{"formula": "V_O + N near the interface of a-Al₂O₃ on a-InGaZnO₄", "case": "at a depth of 2.0 Å in amorphous Al₂O₃ from interface 1", "xc": "r²SCAN", "remark": "one site in one model; a lower state of another sort isn't counted; a lower structure may be missing; the defect moves or rebonds away from this site; includes a wider rearrangement of the stack; an unsure charge correction; not checked against measurements", "reaction energy of passivation with N₂ as the atomic reservoir, EF at midgap of amorphous InGaZnO₄ (negative if exothermic) [eV]": 1.26, "defect passivation energy using NH₃ precursor, 3/2 H₂ released, mid-gap Fermi level of amorphous InGaZnO₄ (negative = energy released) [eV]": 2.25}
{"formula": "gaseous P(OH)", "case": "name: hydroxophosphorus", "xc": "G0W0@ωB97X-D3(BJ)//ωB97X-D3(BJ)", "remark": "not checked against measurements", "ionization energy of occupied level 1, counted from the highest, degenerate levels grouped [eV]": 8.7, "ionization energy of occupied level 2, counted from the highest, degenerate levels grouped [eV]": 9.3, "ionization energy of occupied level 3, counted from the highest, degenerate levels grouped [eV]": 12.8, "ionization energy of occupied level 4, counted from the highest, degenerate levels grouped [eV]": 13.4, "ionization energy of occupied level 5, counted from the highest, degenerate levels grouped [eV]": 14.1, "ionization energy of occupied level 6, counted from the highest, degenerate levels grouped [eV]": 14.3}
{"formula": "Ge", "case": "O-F pair (Oᵢ–Fᵢ), at the measured lattice, charge +1, Cs symmetry, local vibrational mode: the 3rd highest of 4, mainly a stretch of Ge-F", "xc": "PBEsol", "vibrational wavenumber in the harmonic approximation using a cell with 64 sites and a single k point [cm⁻¹]": 435}
{"formula": "In-Ga-Zn oxide (amorphous, 2:1:2 metal atomic ratio)", "case": "Zn atom (bonded to 5 O; 3.29 Å from the defect) at an O vacancy holding two H (charge +2; as one H on metal and a hydroxyl; the missing O was bonded to 3 In and 1 Zn; nearest metals Zn at 1.9 Å, In at 2.1 Å, In at 2.2 Å, Ga at 3.7 Å and In at 3.8 Å)", "xc": "HSE06 on r2SCAN geometries", "remark": "such values missed their lab check; a learned potential made the glass", "⁶⁷Zn NQCC (C_Q) [MHz]": 12.2}
{"formula": "protolytic elimination of HF from SiH₃F + H₂ to form SiH₄ in the gas phase", "xc": "r2SCAN-D4//ωB97X-D3(BJ)", "ΔH_rxn at 298 K [kJ/mol]": 117.8}
{"formula": "m-ZrO₂", "case": "Ga atom occupying a Zr lattice site (GaZr), charge +2, spin 3/2, about C1 symmetry, nucleus: O with 3 Zr at 2.06 to 2.14 Å, 4.72 Å from the atom with the most spin", "xc": "r2SCAN on HSE06 geometries", "remark": "a lower, rearranged state exists", "¹⁷O quadrupole coupling constant [MHz]": -0.83, "spin-up minus spin-down electron count in the atom's Voronoi cell [electrons]": 0.082}
{"formula": "In-Ga-Zn oxide (amorphous, 3:1:1 metal atomic ratio)", "case": "metal atom (of those within 4 Å) whose 1s level changes most at interstitial H (charge +1)", "xc": "r2SCAN ΔSCF", "remark": "not checked against measurements; a learned potential made the glass; some sites aren't minima in HSE06; some sites include a lasting rearrangement of the glass", "1σ spread of the In 3d core-level binding-energy shift over 22 sites where that atom is In [eV]": 0.25}
{"formula": "gaseous SeCl(NCO)", "case": "name: chloro(isocyanato)selenium", "xc": "G0W0@ωB97X-D3(BJ)//ωB97X-D3(BJ)", "ionization energy of occupied level 7, counted from the highest, degenerate levels grouped [eV]": 17.1, "ionization energy of occupied level 8, counted from the highest, degenerate levels grouped [eV]": 18.1}